{"compound": "an extra H atom in amorphous Ti37Al27C36", "system": "mean over cells, at the most stable site", "method": "r²SCAN", "remark": "a learned potential made the glass", "distance from H to the nearest host atom [Å]": 1.89, "coordination number of H": 3.7}
{"compound": "single H atom inserted into amorphous Ta2N", "system": "mean over cells, at the most stable site", "method": "r²SCAN", "remark": "a learned potential made the glass", "distance from H to the nearest host atom [Å]": 1.95, "coordination number of H": 3}
{"compound": "single H atom inserted into amorphous Ir45Ta55", "system": "mean over cells, at the most stable site", "method": "r²SCAN", "remark": "a learned potential made the glass", "distance from H to the nearest host atom [Å]": 1.92, "coordination number of H": 3.7}
{"compound": "single H atom inserted into amorphous Ta50N32O18", "system": "mean over cells, at the highest saddle of the easiest endless path", "method": "r²SCAN", "remark": "a learned potential made the glass", "distance from H to the nearest host atom [Å]": 1.81, "coordination number of H": 3.3}
{"compound": "single H atom inserted into amorphous Ti35Al15N50", "system": "mean over cells, at the highest saddle of the easiest endless path", "method": "r²SCAN", "remark": "a learned potential made the glass", "distance from H to the nearest host atom [Å]": 1.57, "coordination number of H": 2.7}
{"compound": "an extra H atom in amorphous TiN", "system": "mean over cells, at the most stable site", "method": "r²SCAN", "remark": "a learned potential made the glass", "distance from H to the nearest host atom [Å]": 1.88, "coordination number of H": 3.5}